First-principles data

clean (110) surface of molybdenum, MoCl5 adsorbed on a full inhibitor layer of pinacolborane (bound by HBpin → BC6H12O2* + ½ H2; 2.6 per nm²), less one molecule per cell,, cell footprint 1.54 nm², gas pressure set to 10 Pa / transition-state theory on r2SCAN+rVV10 (remark: not checked against measurements; with estimated vibrations) / log10 of the equilibrium fractional coverage by the intact molecule at 400 °C, ignoring reactions: 0.0
β-Ga2O3:Ge (C2/m, [Ge] = 9.5×10²⁰ cm⁻³, on 2.5% of Ga sites), periodically repeated neutral dopants, site with 4 O neighbors and point symmetry m, r2SCAN lattice constants of the pristine host, no SOC / HSE06 on r2SCAN geometries (remark: this method missed its lab check; another form is close in energy, and other methods may prefer it) / calculated doping-induced band gap change between the host-like band edges: -0.168 eV
gaseous MoO(Me-amd)2⁺, doublet, cation of: bis(N,N'-dimethylacetamidinato)oxomolybdenum / ωB97X-D3(BJ) / zero-point energy: 7.345 eV
V2AlC MAX phase (P6_3/mmc) / PBEsol + Boltzmann transport (remark: the same calculation in r2SCAN missed its lab check) / phonon-limited electrical resistivity along a at 673 K: 32.5 μΩ·cm / ρph along the c axis at 673 K: 124 μΩ·cm / phonon-limited electrical resistivity at 673 K, averaged over directions: 43.1 μΩ·cm
clean RuAl(110), I atom (bonded to 2 Ru of the surface) of reacted SiH2I2 (split into SiH (on Ru), H (on Ru), I (on Ru) and I (on Al and Ru)), adsorbate coverage of 1.00 per nm² / PBEsol ΔSCF on r2SCAN+rVV10 geometries (remark: not checked against measurements; other products may be lower) / chemical shift of the iodine 3d5/2 binding energy relative to iodine bonded to silicon in SiH2I2 vapour, corrected by adding the work function of the adsorbate-free surface: -2.17 eV
N2 interstitial in amorphous InGaZnO4, void-edge site that at charge 0 holds an end-on N2 molecule, distal N not bonded to a metal, proximal N 2.38 Å from Zn, Fermi energy at the conduction band bottom, N2 gas as reference / DD-PBE0 (remark: a learned potential made the glass; not checked against measurements; without dispersion; one site in one model) / formation energy at charge 0: 1.48 eV
wurtzite BeO (P6_3mc), beryllium-site vacancy (VBe), global-minimum configuration found for each charge state / DD-r2SCAN (remark: not checked against measurements) / algebraically smallest eigenvalue of Pij, the elastic dipole tensor, in the -2 charge state with EF at the valence-band edge (positive if the crystal expands): -1.3 eV / middle principal elastic dipole moment at charge -2, Fermi level at VBM (sign convention: positive expands the crystal): 12.4 eV / P_max(q = -2, EF = E_VBM), largest eigenvalue of the elastic dipole tensor (positive = expansion): 12.4 eV
clean (110) surface of tungsten, inhibitor layer of chlorotrimethylsilane (bound by SiMe3Cl → SiC3H9* + Cl*), surface cell area 1.48 nm² / r2SCAN+rVV10 (remark: this method missed its lab check on layers' densities and losses; its electronic state is in doubt) / incremental reaction energy per molecule from 0 to 0.7 molecules per nm²: -2.41 eV / incremental reaction energy per molecule from 0.7 to 1.3 molecules per nm²: -2.57 eV / incremental reaction energy per molecule from 1.3 to 2 molecules per nm²: -2.34 eV / incremental reaction energy per molecule from 2 to 2.7 molecules per nm²: -0.45 eV
bare Cu(111), ordered monolayer of the sulfonic acid C6H6O3S (R-SO3H → RSO3* + ½ H2, R = phenyl), 5.21 molecules per nm², 2 per cell / optB88-vdW on rev-vdW-DF2 geometries (remark: this kind of calculation missed its lab check; such changes were mostly too negative; noisy by about 0.05 eV) / work function shift relative to the uncoated surface: -1.85 eV
beta-Si3N4 (P6_3/m), interstitial gold (Au_i), q = -2, S = 1/2, approximate Cs symmetry / HSE (remark: this charge is never the stable one) / total spin-up minus spin-down population of the Au atoms: 0.09 electrons / total spin-up minus spin-down population of the N atoms: 0.37 electrons / total spin-up minus spin-down population of the Si atoms: 0.54 electrons
the gas-phase dissociative electron attachment e⁻ + CF3CF=CHF → CF3CFCF⁻ + H, parent molecule: (Z)-1,2,3,3,3-pentafluoropropene / PBE0-D3(BJ)//ωB97X-D3(BJ) (remark: not checked against measurements) / 0 K thermochemical limit for the reaction: 2.24 eV
one Au atom on free-standing graphene with a six-atom hole (one ring) whose 6 rim atoms each carry one F, at the transition state for passing through / r2SCAN+rVV10 / out-of-plane distance from the center plane of the sheet: 0.12 Å / QB(Au): 0.28 e / Hirshfeld magnetic moment of Au: 0.04 Bohr magnetons / total magnetic moment: 1 Bohr magnetons / distance of closest approach between Au and C atoms: 1.97 Å / energy penalty for distorting the sheet: 3.84 eV